Computed values

[GFN1-xTB (tight binding)] ordered In0.125Ga0.875P (P3m1), +1% equibiaxial strain in (0001): ΔE vs. the undeformed cell = 2.164 meV atom⁻¹, ⟨σ∥⟩ (tension positive) = 1.490 GPa
[HSEsol] TeSe (C2), ordered, space group C2, 100% unlike pairs: computed E_gap = 0.5 eV; vs experiment: Se0.5Te0.5 (alloy, P3121): optical gap 0.75 eV (approximate, nominal composition, optical absorption)
[SevenNet-0 (machine-learned potential)] FePtNi2 (P2/m): K0 = 173 GPa
[LAK] CsCl-type rhodium aluminide: mean atomic volume = 14 A^3/atom
[DFT (PBEsol)] LaBiAl2O6 (R32), +1.12% shear strain between [1-100] and [0001]: distance from aluminum to the closest atom in its first coordination shell = 1.894 Å, largest Al–ligand distance in the first coordination shell = 1.917 Å
[AM05] iron(II) fluoride (FeF2) (P4_2/mnm) (remark: not the ground state): DOS within ~0.2 eV of EF = 0.800 states/eV per atom, spin polarisation near the Fermi level = -100 %, largest on-site spin moment = 3.660 Bohr magnetons; vs experiment: ordered moment 4 μB (for Fe, 23 K)
[LAK] ordered Ge0.5SiSn0.5C (Imm2), pressurized to 9 GPa: DOS within ~0.2 eV of EF = 0.221 states/eV per atom
[DFT (PBE)] ordered Cs0.5K0.5Cl0.5I0.5 (R3m): static dielectric constant = 6